DFT results

Calculations on B at a vacancy trap on the Zr sublattice of orthorhombic ZrSi2 (Cmcm) (3 Si and 1 Zr around the B atom, Si of the host moved out of lattice position) with PBEsol on rescaled r2SCAN geometries (remark: not checked against measurements) yield a binding energy of interstitial B to the vacancy (positive if they attract, without zero-point energy) of 1.55 eV and a binding energy of interstitial B to the vacancy (positive if they attract, with zero-point energy from r2SCAN) of 1.55 eV.
Calculations on orthorhombic HfSi2 (Cmcm) (C49 (axes c < a < b), relaxed uniaxial tension in the [100] direction) with r²SCAN (remark: past the first instability in r2SCAN) yield a volume change (at 25% tensile strain) of 7.8 %.